At the DFT (r2SCAN) level, tetragonal intermetallic Mg4Pd5Au4 [I4/m] shows a PDOS(EF) of palladium 4d orbitals per eV per atom of Pd of 0.25 and a PDOS(EF) of gold 5d orbitals per eV per atom of Au of 0.072.

According to DFT (r2SCAN), Sc3Hf4TaN8 [R-3m] has a PDOS(EF) of scandium 3d orbitals per eV per atom of Sc of 0.33, a PDOS(EF) of hafnium 5d orbitals per eV per atom of Hf of 0.37, a PDOS(EF) of tantalum 5d orbitals per eV per atom of Ta of 0.80 and a PDOS(EF) of nitrogen 2p orbitals per eV per atom of N of 0.086.

At the DFT (r2SCAN) level, V2MoPd9 [P4/mmm] shows a PDOS(EF) of vanadium 3d orbitals per eV per atom of V of 1.45, a PDOS(EF) of molybdenum 4d orbitals per eV per atom of Mo of 1.45 and a PDOS(EF) of palladium 4d orbitals per eV per atom of Pd of 0.30.

According to DFT (r2SCAN), monoclinic intermetallic Sc2AgAuSn2 [Pm] has a PDOS(EF) of scandium 3d orbitals per eV per atom of Sc of 0.12, a PDOS(EF) of silver 4d orbitals per eV per atom of Ag of 0.005, a PDOS(EF) of gold 5d orbitals per eV per atom of Au of 0.005, a PDOS(EF) of tin 5s orbitals per eV per atom of Sn of 0.00 and a PDOS(EF) of tin 5p orbitals per eV per atom of Sn of 0.025.

At the r²SCAN+rVV10 level, orthorhombic NpTe3 (neptunium telluride) [Cmcm] shows a PDOS(EF) of neptunium 6d orbitals per eV per atom of Np of 0.042, a PDOS(EF) of neptunium 5f orbitals per eV per atom of Np of 0.29, a PDOS(EF) of tellurium 5s orbitals per eV per atom of Te of 0.017 and a PDOS(EF) of tellurium 5p orbitals per eV per atom of Te of 0.24.

According to r²SCAN+rVV10, monoclinic NaAg2OsCl8 (sodium silver osmium chloride) [P2/m] has a PDOS(EF) of silver 4d orbitals per eV per atom of Ag of 0.35, a PDOS(EF) of osmium 5d orbitals per eV per atom of Os of 0.36 and a PDOS(EF) of chlorine 3p orbitals per eV per atom of Cl of 0.16.

At the DFT (r2SCAN) level, monoclinic intermetallic Pt3Au7 [C2/m] shows a PDOS(EF) of platinum 5d orbitals per eV per atom of Pt of 0.55 and a PDOS(EF) of gold 5d orbitals per eV per atom of Au of 0.15.

At the DFT (r2SCAN) level, orthorhombic intermetallic CoNi2 [Cmcm] shows a PDOS(EF) of cobalt 3d orbitals per eV per atom of Co of 0.99 and a PDOS(EF) of nickel 3d orbitals per eV per atom of Ni of 0.69.

According to DFT (r2SCAN), orthorhombic RbPdH2 (rubidium palladium hydride) [Cmcm] has a PDOS(EF) of palladium 4d orbitals per eV per atom of Pd of 0.11 and a PDOS(EF) of hydrogen 1s orbitals per eV per atom of H of 0.068.

At the DFT (r2SCAN) level, SrAgSi [I-4m2] shows a PDOS(EF) of strontium 4d orbitals per eV per atom of Sr of 0.85, a PDOS(EF) of silver 4d orbitals per eV per atom of Ag of 0.061 and a PDOS(EF) of silicon 3p orbitals per eV per atom of Si of 0.81.

At the DFT (r2SCAN) level, monoclinic intermetallic Ag2InGa2 [C2/m] shows a PDOS(EF) of silver 4d orbitals per eV per atom of Ag of 0.053, a PDOS(EF) of indium 5s orbitals per eV per atom of In of 0.12, a PDOS(EF) of indium 5p orbitals per eV per atom of In of 0.33, a PDOS(EF) of gallium 4s orbitals per eV per atom of Ga of 0.077 and a PDOS(EF) of gallium 4p orbitals per eV per atom of Ga of 0.35.

According to r²SCAN+rVV10, tetragonal La4ScSb5 (lanthanum scandium antimonide) [I4/mmm] has a PDOS(EF) of lanthanum 5d orbitals per eV per atom of La of 0.10, a PDOS(EF) of lanthanum 4f orbitals per eV per atom of La of 0.022, a PDOS(EF) of scandium 3d orbitals per eV per atom of Sc of 0.076, a PDOS(EF) of antimony 5s orbitals per eV per atom of Sb of 0.00 and a PDOS(EF) of antimony 5p orbitals per eV per atom of Sb of 0.082.